First-principles data

Crystal  System  Theory  Remark  Dispersion (1 s.d.) of oxygen 1s core-level shifts among 32 sites [eV]
underdense amorphous InGaZnO<sub>4</sub> of density 5.24 g/cm³  O atom (of those within 4 Å) whose 1s level changes most at interstitial H (charge -1)  LAK ΔSCF on r2SCAN geometries  not checked against measurements; a learned potential made the glass; some sites aren't minima in HSE06; some sites include a lasting rearrangement of the glass; most sites probably have a lower form  0.45